First-principles data

Mg3Be2Te5 [P2_1]
functional: r2SCAN+rVV10
magnetization M: 0.0 μB/atom

FeCrO3 [P2_1/c]
functional: r2SCAN+U
magnetization M: 0.0 μB/atom

Cs2Co2S2Cl [I4/mmm]
functional: r2SCAN+rVV10
remark: the magnetic order is undecided
magnetization M: 0.0 μB/atom

Hg9Te [P2_1]
functional: DFT (PBEsol)
magnetization M: 0.0 μB/atom

CrWF6 [Fm-3m]
functional: r2SCAN+U
magnetization M: 0.0 μB/atom

LaMnSb2 [P4/nmm]
functional: r2SCAN+rVV10
magnetization M: 0.0 μB/atom

HgAu2SeS [Cm]
functional: r2SCAN+rVV10
magnetization M: 0.0 μB/atom

Cs2CrSnCl6 [I4/mmm]
functional: HSE06 hybrid DFT
magnetization M: 0.4 μB/atom

BaTeS3 [Pnma]
functional: r2SCAN meta-GGA
magnetization M: 0.0 μB/atom

Ti2TaWC4 [P6_3/mmc]
functional: r2SCAN meta-GGA
magnetization M: 0.0 μB/atom

CaEuH4 [P2_1/m]
functional: DFT (PBE)
magnetization M: 1.2 μB/atom

lithium iron(III) oxide [Pmc2_1]
functional: r2SCAN+U
magnetization M: 0.0 μB/atom

thallium(I) chloride [Pm-3m]
functional: HSE06+D3
magnetization M: 0.0 μB/atom

CaAlBO4 [I-4]
functional: HSE06 hybrid DFT
magnetization M: 0.0 μB/atom

Na2BaSe2 [Pnma]
functional: r2SCAN+rVV10
magnetization M: 0.0 μB/atom

RhAs2 [Pa-3]
functional: DFT (PBE)
magnetization M: 0.0 μB/atom

Mn3FeGeAs [Pmm2]
functional: r2SCAN meta-GGA
magnetization M: 0.9 μB/atom

KCuMo2O8 [C2/m]
functional: r2SCAN meta-GGA
magnetization M: 0.0 μB/atom

LiIrIn2 [Fm-3m]
functional: DFT (PBE)
magnetization M: 0.0 μB/atom

rubidium tetrachloropalladate [P4/mmm]
functional: r2SCAN+rVV10
magnetization M: 0.0 μB/atom

Rh2CuGa [Fm-3m]
functional: r2SCAN meta-GGA
magnetization M: 0.0 μB/atom

NaLa2TaO6 [R3]
functional: r2SCAN+rVV10
magnetization M: 0.0 μB/atom

BaCdS2 [Pnma]
functional: HSEsol
magnetization M: 0.0 μB/atom

BiAl2SbO6 [P-1]
functional: r2SCAN+rVV10
magnetization M: 0.0 μB/atom

Re5Os3Pd4 [R3m]
functional: r2SCAN meta-GGA
magnetization M: 0.0 μB/atom

K3MnS4 [Fmm2]
functional: DFT (PBE)
magnetization M: 0.0 μB/atom

LiCa2Si3 [Fmmm]
functional: DFT (PBE)
magnetization M: 0.0 μB/atom

anti-bixbyite beryllium nitride
functional: r2SCAN+rVV10
magnetization M: 0.0 μB/atom

LaNiSb [P63/mmc]
functional: r2SCAN meta-GGA
magnetization M: 0.0 μB/atom

OsBe3B2 [R3m]
functional: r2SCAN meta-GGA
magnetization M: 0.0 μB/atom

SmCrSe3 [Pnma]
functional: r2SCAN meta-GGA
remark: 4f moments left out
magnetization M: 0.0 μB/atom

CsSbO2 [C2/c]
functional: DFT (PBE)
magnetization M: 0.0 μB/atom